DFT results

r²SCAN and HSE06 predicts that CaCoN3 (C2/m) has an electronic part of the relative permittivity (εel) of 6.52, a lattice contribution to the static dielectric constant of 4.48, a refractive index of 2.55, a Δn of 1.485, a sub-bandgap reflectance of 0.191 and an electronic contribution to the polarizability of 11.4 Å³ per formula unit.

r²SCAN and r²SCAN+rVV10 predicts that CsLuS2 (R-3m) has an electronic part of the relative permittivity (εel) of 4.77, a lattice contribution to the static dielectric constant of 6.64, a refractive index of 2.18, a Δn of 0.130, a sub-bandgap reflectance of 0.138 and an electronic contribution to the polarizability of 14.5 Å³ per formula unit.

r²SCAN and r²SCAN+rVV10 gives C3H5CdNO2S (P212121) an electronic part of the relative permittivity (εel) of 3.45, a lattice contribution to the static dielectric constant of 4.43, a refractive index of 1.86, a Δn of 0.106, a sub-bandgap reflectance of 0.090 and an electronic contribution to the polarizability of 13.5 Å³ per formula unit.

HSE06 gives Sm3CuSiS7 (P63) an electronic part of the relative permittivity (εel) of 6.46, a refractive index of 2.54, a Δn of 0.056, a sub-bandgap reflectance of 0.189 and an electronic contribution to the polarizability of 38.8 Å³ per formula unit.

HSE06 gives FeSb2F12 (P-1) an electronic part of the relative permittivity (εel) of 2.17, a refractive index of 1.47, a Δn of 0.005, a sub-bandgap reflectance of 0.037 and an electronic contribution to the polarizability of 13.1 Å³ per formula unit.

r²SCAN and r²SCAN+rVV10 gives BaSrTiS4 (P21/m) (remark: has imaginary modes) an electronic part of the relative permittivity (εel) of 4.90, a refractive index of 2.21, a Δn of 0.058, a sub-bandgap reflectance of 0.143, an electronic contribution to the polarizability of 25.2 Å³ per formula unit and a highest polar LO phonon frequency of 505 1/cm.

HSE06 predicts that AuSO4 (Pbca) has an electronic part of the relative permittivity (εel) of 3.57, a refractive index of 1.89, a Δn of 0.293, a sub-bandgap reflectance of 0.095 and an electronic contribution to the polarizability of 9.52 Å³ per formula unit.

r²SCAN predicts that Rb2Ti4O9 (C2/m) has an electronic part of the relative permittivity (εel) of 4.10, a lattice contribution to the static dielectric constant of 14.5, a refractive index of 2.03, a Δn of 0.271, a sub-bandgap reflectance of 0.115 and an electronic contribution to the polarizability of 25.4 Å³ per formula unit.

HSE06 gives BaMg2BiSb (P3m1) an electronic part of the relative permittivity (εel) of 9.62, a refractive index of 3.10, a Δn of 0.009, a sub-bandgap reflectance of 0.263 and an electronic contribution to the polarizability of 29.2 Å³ per formula unit.

r²SCAN predicts that Ag4Bi2O5 (Pnna) has an electronic part of the relative permittivity (εel) of 6.41, a lattice contribution to the static dielectric constant of 8.69, a refractive index of 2.53, a Δn of 0.091, a sub-bandgap reflectance of 0.188 and an electronic contribution to the polarizability of 27.9 Å³ per formula unit.

Experiment gives GeSe2 (phase not stated) a refractive index of 2.83 (at 589 nm, middle principal value). r²SCAN and r²SCAN+rVV10 gives GeSe2 (Fdd2) an electronic part of the relative permittivity (εel) of 6.11, a lattice contribution to the static dielectric constant of 2.16, a refractive index of 2.47, a Δn of 0.193, a sub-bandgap reflectance of 0.180 and an electronic contribution to the polarizability of 13.2 Å³ per formula unit.

HSE06 gives CuMnP2O7 (C2) an electronic part of the relative permittivity (εel) of 3.13, a refractive index of 1.77, a Δn of 0.125, a sub-bandgap reflectance of 0.077 and an electronic contribution to the polarizability of 12.2 Å³ per formula unit.

r²SCAN gives K3O(NO2) (I4cm) an electronic part of the relative permittivity (εel) of 5.19, a lattice contribution to the static dielectric constant of 5.54, a refractive index of 2.28, a Δn of 0.052, a sub-bandgap reflectance of 0.152 and an electronic contribution to the polarizability of 18.5 Å³ per formula unit.

r²SCAN gives Cs3TbF6 (Fm-3m) (remark: has imaginary modes) an electronic part of the relative permittivity (εel) of 2.12, a refractive index of 1.46, a Δn of 0.000, a sub-bandgap reflectance of 0.034, an electronic contribution to the polarizability of 16.0 Å³ per formula unit and a highest polar LO phonon frequency of 445 1/cm.

r²SCAN gives Ca2MgMoO6 (P21/c) an electronic part of the relative permittivity (εel) of 4.49, a lattice contribution to the static dielectric constant of 17.5, a refractive index of 2.12, a Δn of 0.037, a sub-bandgap reflectance of 0.129 and an electronic contribution to the polarizability of 14.8 Å³ per formula unit.

r²SCAN gives NdY3S6 (P21/m) an electronic part of the relative permittivity (εel) of 6.28, a lattice contribution to the static dielectric constant of 9.17, a refractive index of 2.51, a Δn of 0.046, a sub-bandgap reflectance of 0.184 and an electronic contribution to the polarizability of 36.2 Å³ per formula unit.

r²SCAN gives LaTaN3 (Cm) an electronic part of the relative permittivity (εel) of 8.93, a lattice contribution to the static dielectric constant of 25.7, a refractive index of 2.99, a Δn of 0.125, a sub-bandgap reflectance of 0.248 and an electronic contribution to the polarizability of 11.8 Å³ per formula unit.

r²SCAN predicts that GaAlSe2 (I4/mcm) (remark: has imaginary modes) has an electronic part of the relative permittivity (εel) of 9.21, a refractive index of 3.03, a Δn of 0.084, a sub-bandgap reflectance of 0.254, an electronic contribution to the polarizability of 16.7 Å³ per formula unit and a highest polar LO phonon frequency of 376 1/cm.

r²SCAN predicts that MgZnCo4S8 (F-43m) has an electronic part of the relative permittivity (εel) of 11.3, a lattice contribution to the static dielectric constant of 1.06, a refractive index of 3.37, a Δn of 0.000, a sub-bandgap reflectance of 0.294 and an electronic contribution to the polarizability of 41.9 Å³ per formula unit.

HSE06 predicts that Mn2SnF8 (C2/m) has an electronic part of the relative permittivity (εel) of 2.33, a refractive index of 1.53, a Δn of 0.026, a sub-bandgap reflectance of 0.043 and an electronic contribution to the polarizability of 10.2 Å³ per formula unit.

r²SCAN gives LiAuF6 (R-3) an electronic part of the relative permittivity (εel) of 2.77, a lattice contribution to the static dielectric constant of 2.48, a refractive index of 1.66, a Δn of 0.019, a sub-bandgap reflectance of 0.062 and an electronic contribution to the polarizability of 8.58 Å³ per formula unit.

HSE06 predicts that BaMn(SO4)2 (R-3) has an electronic part of the relative permittivity (εel) of 2.72, a refractive index of 1.65, a Δn of 0.023, a sub-bandgap reflectance of 0.060 and an electronic contribution to the polarizability of 13.7 Å³ per formula unit.

r²SCAN predicts that Sr2Ga2SiO7 (P21) has an electronic part of the relative permittivity (εel) of 2.98, a lattice contribution to the static dielectric constant of 5.55, a refractive index of 1.73, a Δn of 0.010, a sub-bandgap reflectance of 0.071 and an electronic contribution to the polarizability of 16.1 Å³ per formula unit.

r²SCAN predicts that ScAl3N4 (Cm) has an electronic part of the relative permittivity (εel) of 4.81, a lattice contribution to the static dielectric constant of 4.83, a refractive index of 2.19, a Δn of 0.051, a sub-bandgap reflectance of 0.140 and an electronic contribution to the polarizability of 12.1 Å³ per formula unit.

HSE06 predicts that cubic K3Sb (Fm-3m) has an electronic part of the relative permittivity (εel) of 5.95, a refractive index of 2.44, a Δn of 0.000, a sub-bandgap reflectance of 0.175 and an electronic contribution to the polarizability of 21.9 Å³ per formula unit.

HSE06 gives CuNiF4 (P21/c) an electronic part of the relative permittivity (εel) of 2.50, a refractive index of 1.58, a Δn of 0.043, a sub-bandgap reflectance of 0.051 and an electronic contribution to the polarizability of 5.35 Å³ per formula unit.

r²SCAN and HSE06 gives AgHfSi2O7 (C2) an electronic part of the relative permittivity (εel) of 4.00, a refractive index of 2.00, a Δn of 0.270, a sub-bandgap reflectance of 0.111, an electronic contribution to the polarizability of 16.0 Å³ per formula unit and a highest polar LO phonon frequency of 1126 1/cm.

HSE06 predicts that Ba2CaV2O8 (R-3m) has an electronic part of the relative permittivity (εel) of 3.56, a refractive index of 1.89, a Δn of 0.035, a sub-bandgap reflectance of 0.094 and an electronic contribution to the polarizability of 21.5 Å³ per formula unit.

HSE06 predicts that MgCd3Te4 (I-42m) has an electronic part of the relative permittivity (εel) of 6.41, a refractive index of 2.53, a Δn of 0.002, a sub-bandgap reflectance of 0.188 and an electronic contribution to the polarizability of 42.1 Å³ per formula unit.

Measurements on K2SnCl6 (I1_1 type, Fm-3m) find a refractive index of 1.6574 (at 589 nm). HSE06 predicts that monoclinic K2SnCl6 has an electronic part of the relative permittivity (εel) of 2.76, a refractive index of 1.66, a Δn of 0.002, a sub-bandgap reflectance of 0.062 and an electronic contribution to the polarizability of 21.5 Å³ per formula unit.

HSE06 gives MgV4O8 (Pm) an electronic part of the relative permittivity (εel) of 5.79, a refractive index of 2.41, a Δn of 0.449, a sub-bandgap reflectance of 0.170 and an electronic contribution to the polarizability of 20.2 Å³ per formula unit.

r²SCAN and r²SCAN+rVV10 gives CdIn4P4S (R3m) an electronic part of the relative permittivity (εel) of 8.76, a lattice contribution to the static dielectric constant of 3.15, a refractive index of 2.96, a Δn of 0.043, a sub-bandgap reflectance of 0.245 and an electronic contribution to the polarizability of 43.8 Å³ per formula unit.